Computed values

Formula	Symmetry	Case	Method	ΔE vs. the undeformed cell [meV per atom]	Average in-plane stress (tensile positive) [GPa]
LaNiO2	P4/mmm	(100) biaxial strain, ε = -3%	SevenNet-0 (machine-learned potential)	19.48	-8.091